* clean Ir(111), band of the symmetric Ir-O stretch of O bonded to three Ir (one mode per cell) at the reacting site after the step MoO2Cl2 → MoOCl2* + O*, cell area 1.0 nm²: rev-vdW-DF2 (remark: not checked against measurements; the product may have lower forms) infrared intensity (per cell, field normal to the surface) 1.6 km/mol